Simulation summary

bare Cu(100), ordered monolayer of the carboxylic acid C12H24O2 (R-COOH → RCOO* + ½ H2, R = undecyl), 3.94 molecules per nm², 1 per cell by rev-vdW-DF2 (remark: this kind of calculation missed its lab check; such changes were mostly too negative) => ΔWF upon coating -0.86 eV
clean Mo(110), ordered monolayer of the thiol C11H22S (R-SH → RS* + ½ H2, R = undec-10-enyl), 2-molecule cell, 4.09 molecules/nm² by BEEF-vdW on rev-vdW-DF2 geometries (remark: this kind of calculation missed its lab check; such changes were mostly too negative) => ΔWF upon coating -1.53 eV
clean α-Al2O3(0001) surface, ordered monolayer of the carboxylic acid C13H10O2 (R-COOH → RCOO* + H*, R = biphenyl-4-yl, H* on a surface anion), 2-molecule cell, 3.41 molecules/nm² by r2SCAN+rVV10 on rev-vdW-DF2 geometries (remark: this kind of calculation missed its lab check; such changes were mostly too negative) => WF shift vs. uncoated substrate (flat-band vacuum-level step) -1.31 eV
bare wurtzite ZnO(10-10), ordered monolayer of the phosphonic acid C18H39O3P (R-PO(OH)2 → RPO3H* + H*, R = octadecyl, H* on a surface anion), 2.98 molecules per nm², 1 per cell by r2SCAN+rVV10 on rev-vdW-DF2 geometries (remark: this kind of calculation missed its lab check; such changes were mostly too negative) => WF shift vs. uncoated substrate (flat-band vacuum-level step) -0.48 eV